Within r2SCAN, trigonal CuN16Sc7Zr8 [No. 164] is found to have a ρ_calc of 5.78 g cm⁻³, an energy relative to competing phases of 36 meV per atom, a cohesion energy of 6.77 eV per atom and a DOS at the Fermi level of 0.20 per eV per atom. cubic ordered Sr0.25Ca0.75 [No. 221] was studied in PBEsol, where its ρ_calc equals 2.00 g cm⁻³ and its DOS at the Fermi level equals 1.41 per eV per atom. Within r2SCAN, rhombohedral perovskite CuLaO3 is found to have a ρ_calc of 7.24 g cm⁻³ and a cohesion energy of 5.54 eV per atom. Within r2SCAN+rVV10, monoclinic AlGaSe3 [No. 9] is found to have a ρ_calc of 4.47 g cm⁻³, an energy relative to competing phases of 8 meV per atom and a cohesion energy of 3.80 eV per atom. Within r2SCAN+rVV10, CuAsSe2 [Cmc21] is found to have a ρ_calc of 5.32 g cm⁻³, an energy relative to competing phases of 32 meV per atom, a cohesion energy of 3.27 eV per atom and a DOS at the Fermi level of 0.13 per eV per atom. Within r2SCAN, hexagonal AgF [No. 194] is found to have a ρ_calc of 5.90 g cm⁻³ and a cohesion energy of 2.94 eV per atom. As measured, AgF (NaCl type, Fm-3m) has a cohesive energy of 135.5 kcal/mol. As measured, AgF (rock salt (B1), Fm-3m) has a density of 7.076 g/cm³. tetragonal Cd2HfO4 [No. 91] was studied in r2SCAN, where its ρ_calc equals 7.85 g cm⁻³, its energy relative to competing phases equals 37 meV per atom and its cohesion energy equals 5.15 eV per atom. triclinic Al10FeMo9O30 [No. 1] was studied in r2SCAN+U, where its ρ_calc equals 4.66 g cm⁻³. hexagonal Al3C3La [No. 194] was studied in r2SCAN, where its ρ_calc equals 4.51 g cm⁻³, its energy relative to competing phases equals 48 meV per atom, its cohesion energy equals 5.63 eV per atom and its DOS at the Fermi level equals 0.05 per eV per atom. Within r2SCAN, ε-Cu15Si4 is found to have a ρ_calc of 7.97 g cm⁻³, an energy relative to competing phases of 2 meV per atom, a cohesion energy of 4.14 eV per atom and a DOS at the Fermi level of 0.20 per eV per atom. Experiment gives Cu15Si4 (I-43d) a density of 7.78 g/cm³ (cubic). orthorhombic ordered Ga0.25Al0.75Sb [No. 31] was studied in r2SCAN+rVV10, where its ρ_calc equals 4.56 g cm⁻³, its energy relative to competing phases equals 11 meV per atom and its cohesion energy equals 3.40 eV per atom. monoclinic Ag2GeHgSTe3 [No. 8] was studied in r2SCAN+rVV10, where its ρ_calc equals 6.48 g cm⁻³, its energy relative to competing phases equals 37 meV per atom and its cohesion energy equals 2.84 eV per atom.